First-principles data

1. otherwise H-covered diamond(001)-2×1, reaction H(g) + CH3* → CH4(g) (abstraction by a radical) at a surface C atom, a neighbouring C bears H, 1.01 nm² cell: ωB97M-V//r2SCAN+rVV10 (remark: r2SCAN+rVV10 missed its lab check on barriers) ΔE‡ (from the adsorbed state) 1.46 eV, TS energy vs. separated reactants 1.49 eV, activation energy of the reverse reaction starting from the adsorbed products 2.28 eV, ΔE‡_overall, largest rise from any state to a subsequent one, desorption step included 1.49 eV
2. α-cristobalite SiO₂(101) with 4.9 Q3 silanols (single Si-OH) per nm², reaction O-Mn(iPr-amd)* + H2O → O-Mn(OH)* + HiPr-amd (co-reactant's ligand exchange; following O-H* + Mn(iPr-amd)2 → O-Mn(iPr-amd)* + HiPr-amd; the grafted Mn is bonded to one O and one OH of the surface; iPr-amd = N,N'-diisopropylacetamidinato), in-plane supercell area 1.63 nm²: r2SCAN+rVV10 (remark: this method missed its lab check on barriers; a higher saddle may lie on the way; a lower path may exist; the saddle may be that of another motion) ΔE‡ (from the adsorbed state) 0.65 eV, TS energy vs. separated reactants -0.20 eV, activation energy of the reverse reaction starting from the adsorbed products 0.88 eV, ΔE‡_overall, largest rise from any state to a subsequent one, desorption step included 1.71 eV
3. hydroxylated m-HfO₂(001) (7.6 bridging OH nm⁻²), reaction O-H* + (O)2Zr(NMe2)2* → (O)3Zr(NMe2)* + HNMe2 (later ligand exchange; following O-H* + Zr(NMe2)4 → O-Zr(NMe2)3* + HNMe2 and then O-H* + O-Zr(NMe2)3* → (O)2Zr(NMe2)2* + HNMe2; the grafted Zr is bonded to three O of the surface), A_cell = 1.06 nm²: HSE06-D3(BJ)//r2SCAN+rVV10 (remark: r2SCAN+rVV10 missed its lab check on barriers; may be largely strain) Ea 0.77 eV, Ea,rev (from adsorbed products) 1.17 eV, effective activation barrier E_eff (maximum height of any state above any preceding state, desorption included) 1.18 eV
4. Si(100)-(2×1), with one H on each dimer atom, etch step (*Si)2(*SiH)SiH + H2O(g) + H2O(g) → (*Si)2SiH(OH) + *SiH2 + H2O(g) (H2O breaking the Si-Si dimer bond, with a second H2O as the proton's relay), 1.18 nm² cell: RPBE//r2SCAN+rVV10 (remark: r2SCAN+rVV10 missed its lab check on barriers) barrier height measured from the adsorbed state 1.27 eV, max_(i<j) (Ej − Ei) along the reaction path, including desorption 1.41 eV